Simulation summary

rev-vdW-DF2 run on cyclo-CCCH2CH2CCHCH2CH2_ads at the Ir(211) surface finished: net adsorbate charge (Bader partitioning of the electron density) = -0.40 e, work function shift on adsorption at 1 adsorbate per 1.09 nm² = -1.04 eV, highest harmonic vibrational frequency of the adsorbate = 3014 1/cm